DFT results

## wurtzite ZnO [P63mc], H on O's site, charge +1
HSE06 hybrid DFT results
remark: rough, as an atom is too loosely held to be harmonic
force constant k of the H–Zn stretch (3 nearest Zn atoms): -0.7 eV/Å²
H–Zn stretching force constant for the 4th nearest Zn atom: -1.0 eV/Å²